INT2 for Si–Ge cleavage by NH3 in the SiGe cluster model Si(GeH3)(OH)2-GeH3 in aqueous solution, 3 further explicit waters, etchant at 1 mol/L, associative path; at this point: with the bond broken and a new group on the center
functional: ωB97M-V/SMD//B3LYP-D4
intrinsic atomic orbital charge on the central Si: 1.50 e
intrinsic atomic orbital charge on the leaving Ge: -0.39 e
Si-N Wiberg bond order (new bond): 0.56

the second intermediate in the aqueous cleavage of the Si-Si bond of Si(SiH3)2F-SiH3 (a cluster model of silicon) by OH⁻, 3 further explicit waters, etchant at 1 mol/L, associative path; at this point: with the bond broken and a new group on the center
functional: ωB97M-V/SMD//B3LYP-D4
intrinsic atomic orbital charge on the central Si: 1.10 e
intrinsic atomic orbital charge on the leaving Si: -0.23 e
Si-O Wiberg bond order (new bond): 0.81